Computed values

Calculations on CaCu<sub>2</sub>Sn (R-3m, rhombohedral) with HSE06 yield a B<sub>0</sub> of 50 GPa.
Calculations on Ba<sub>3</sub>SrZn<sub>2</sub>S<sub>6</sub> (Cm, monoclinic) with PBEsol yield a mean atomic volume of 26 Å3/atom.
With r²SCAN, we obtain for SrS<sub>2</sub> (I4/mcm, tetragonal) an enthalpy of formation of -1.6 eV atom⁻¹.
With PBEsol, we obtain for Ca2CuZn3 (R-3m) an enthalpy of formation of -0.2 eV atom⁻¹.